Calculated properties

Ir-Zn compound Ir3Zn5 (#65) by r2SCAN -> mean energy of a set of vacancies 0.94 eV
Zr-Ga compound Zr2Ga3 (#43) by PBEsol -> mean energy of a set of vacancies 2.10 eV
Na-Ba-Rh compound Na3Ba9Rh2 (#164) by r2SCAN -> mean energy of a set of vacancies 0.95 eV
Li3BaIn9 (C2/m) by r2SCAN -> mean energy of a set of vacancies 0.27 eV
TiAl3 (I4/mmm) by r2SCAN -> mean energy of a set of vacancies 1.64 eV
MgCu7Al5 (Imm2) by r2SCAN -> mean energy of a set of vacancies 1.03 eV
Sc5Ru3 (P63/mcm) by r2SCAN -> mean energy of a set of vacancies 1.64 eV
Mn-Fe-Co-Ni compound MnFeCoNi (#216) by r2SCAN -> mean energy of a set of vacancies 1.36 eV
copper germanide (Cu4Ge) (#87) by r2SCAN -> mean energy of a set of vacancies 0.66 eV
Sc-Mg compound Sc2Mg (#63) by r2SCAN -> mean energy of a set of vacancies 1.79 eV
Sc-Sn compound ScSn3 (#63) by r2SCAN -> mean energy of a set of vacancies 0.97 eV
zirconium nickel germanide (Zr2Ni3Ge4) (#64) by PBEsol -> mean energy of a set of vacancies 1.04 eV
Ag-Al compound AgAl5 (#164) by r2SCAN -> mean energy of a set of vacancies 0.65 eV
strontium antimonide (Sr11Sb10) (#71) by r2SCAN+rVV10 -> mean energy of a set of vacancies 0.54 eV
Nb5Si4 (P41212) by r2SCAN -> mean energy of a set of vacancies 0.98 eV
Hf3Ni4Ge4 (Immm) by r2SCAN -> mean energy of a set of vacancies 1.36 eV
Fe-Ni compound Fe4Ni (#69) by r2SCAN -> mean energy of a set of vacancies 1.71 eV
α-ThSi2-type LaSi2 (I41/amd) by r2SCAN -> mean energy of a set of vacancies 0.81 eV
GdTl3 (Pm-3m) by r2SCAN -> mean energy of a set of vacancies 0.76 eV
La-Sn compound La5Sn4 (#62) by r2SCAN -> mean energy of a set of vacancies 1.52 eV
Ni5Cu3 (R-3m) by r2SCAN -> mean energy of a set of vacancies 1.37 eV
Nd2Nb3Si4 (P21/c) by r2SCAN -> mean energy of a set of vacancies 2.66 eV
Ca-Au-In compound Ca6AuIn2 (#189) by r2SCAN -> mean energy of a set of vacancies 1.17 eV
Hf3Cu4Si4 (Immm) by r2SCAN -> mean energy of a set of vacancies 0.99 eV
gadolinium cobalt germanide (Gd3CoGe2) (#62) by r2SCAN -> mean energy of a set of vacancies 1.87 eV
lanthanum aluminum germanide (LaAl3Ge3) (#148) by r2SCAN -> mean energy of a set of vacancies 2.23 eV
Gd-Cu-Al compound GdCu3Al2 (#65) by r2SCAN -> mean energy of a set of vacancies 1.62 eV
beta-Ta3Ge by r2SCAN -> mean energy of a set of vacancies 2.45 eV
Sr11Mg2Si10 (C2/m) by r2SCAN -> mean energy of a set of vacancies 1.12 eV
Nb-Pd compound NbPd2 (#71) by r2SCAN -> mean energy of a set of vacancies 2.02 eV
orthorhombic PdGe by r2SCAN -> mean energy of a set of vacancies 0.96 eV
Mg3Pt3Zn2 (Immm) by r2SCAN -> mean energy of a set of vacancies 1.05 eV